First-principles data

HSE06-D3(BJ)//r²SCAN+rVV10 run on α-cristobalite SiO2(101) terminated by 4.9 non-geminal single silanol groups per nm², reaction O-H* + O-Hf(NEtMe)3* → (O)2Hf(NEtMe)2* + HNEtMe (later ligand exchange; following O-H* + Hf(NEtMe)4 → O-Hf(NEtMe)3* + HNEtMe; the grafted Hf is bonded to one O and one OH of the surface), 1.63 nm² supercell (remark: r2SCAN+rVV10 missed its lab check on barriers) finished: Ea (relative to an intermediate) = 0.03 eV, backward barrier from the adsorbed products = 0.39 eV, overall activation energy, largest rise from any state to a later one, with desorption included = 0.21 eV